Q: What does r2SCAN+rVV10 give for AgZn₂GaSe₄ in I-42m, no. 121?
A: The volumetric mass density is 5.53 g/cm³, the E_hull (compound itself excluded from the hull) is 9 meV atom⁻¹ and the atomization energy per atom is 3.21 eV/atom.

Task: estimate the r²SCAN result for T′-phase La₂CuO₄.
Answer: rigidity modulus 65 GPa and E-modulus 169 GPa
In experiments on La2CuO4 (Cmce), the shear modulus is 63 GPa (ceramic, corrected to zero porosity) and the Young's modulus is 161.1 GPa (ceramic, corrected to zero porosity).

Task: estimate the r²SCAN result for MoRu3 in P63/mmc.
Answer: volumetric mass density 11.86 g/cm³, E_hull (compound itself excluded from the hull) -20 meV atom⁻¹, atomization energy per atom 6.18 eV/atom and total density of states (TDOS) at EF 0.98 per eV per atom

Task: estimate the r2SCAN+rVV10 result for LiSrAs in P63/mmc.
Answer: rigidity modulus 38 GPa and E-modulus 88 GPa

Q: What does r²SCAN give for HfTiW₂C₄ in P-3m1, no. 164?
A: The enthalpy of formation is -0.6 eV/atom.

Task: estimate the r²SCAN result for Ta3Nb2Te in P21/c.
Answer: V/N 22 Å3/atom

Q: What does HSE06+D3 give for Na₂Te in P6₃/mmc, no. 194?
A: The enthalpy of formation is -0.9 eV/atom.
When Na2Te (II) is measured, the formation enthalpy is -84 kcal/mol, or -1.21 eV/atom.

Q: What does RPBE give for the antiperovskite Ni₃InN(100) surface?
A: The adsorption energy of atomic hydrogen at the GGA-RPBE level is -0.15 eV.

Task: estimate the r²SCAN result for Fe₃NiAl₄ in Pmma, no. 51.
Answer: rigidity modulus 98 GPa and E-modulus 242 GPa

Task: estimate the r²SCAN result for Y₂O(SeO₃)₂ in I4/m, no. 87.
Answer: incompressibility 20 GPa

Task: estimate the r²SCAN result for the Zr₃₀BeIn₄CBi₁₈(10-11) surface in P31m, no. 157.
Answer: specific surface energy 1.2 J m-2

Q: What does r²SCAN give for La₂CoVO₆ in P2₁/c, no. 14?
A: The incompressibility is 158 GPa.

Task: estimate the r²SCAN result for Fe₂CoSi₃ in Cmmm, no. 65.
Answer: volumetric mass density 6.83 g/cm³, E_hull (compound itself excluded from the hull) 84 meV atom⁻¹, atomization energy per atom 4.95 eV/atom and total density of states (TDOS) at EF 0.32 per eV per atom

Q: What does r²SCAN give for Ni₂₁InB₂₀ in Pm-3m, no. 221?
A: The volumetric mass density is 7.21 g/cm³, the E_hull (compound itself excluded from the hull) is 5 meV atom⁻¹, the atomization energy per atom is 5.57 eV/atom and the total density of states (TDOS) at EF is 0.40 per eV per atom.

Task: estimate the r²SCAN result for VCoSi in Pnma, no. 62.
Answer: incompressibility 194 GPa

Q: What does r²SCAN give for CrIr₃ in P6₃/mmc, no. 194?
A: The enthalpy of formation is -0.2 eV/atom.

Q: What does r²SCAN give for the Sc₃GeN₂(10-10) surface in P6₃/mmc, no. 194?
A: The specific surface energy is 1.4 J m-2.

Task: estimate the r²SCAN result for Zr₆Ni₇Sn₆ in C222, no. 21 (remark: the magnetic order is undecided).
Answer: highest magnetic moment on any atom 0.09 μB, saturation magnetisation μ_0M_s 0.00 T, absolute spin polarisation at the Fermi level 44 % and energy by which FM order is favored over the best competing order 1 meV per magnetic atom

Q: What does r²SCAN give for CaSmNi2Ga2 in P4mm?
A: The V/N is 20 Å3/atom.

Q: What does HSEsol give for Mg₁₃GaTe₇Se₇ in R3, no. 146?
A: The calculated E_gap is 1.1 eV.

Task: estimate the r²SCAN result for BaMg₂Cl₆ in P-31m, no. 162.
Answer: enthalpy of formation -2.4 eV/atom

Q: What does r²SCAN give for the NaBiS₂(100) surface in Fdd2, no. 43?
A: The specific surface energy is 0.3 J m-2.

Task: estimate the r²SCAN result for NbMo₃Co₄Si₄ in Pm, no. 6.
Answer: incompressibility 245 GPa

Task: estimate the a fit to the RPA's screening (on r2SCAN's bands) result for SiSe₂ in I-42d, no. 122.
Answer: screening parameter μ 1.20 Å⁻¹